First-principles data

Compound & Space group & Functional & Energy of mixing from GeAs2Te4 and SnAs2Te4 in the R-3m structure [meV/atom] \\
\hline
SnGeAs4Te8 & C2/m & BEEF-vdW & 2.903 \\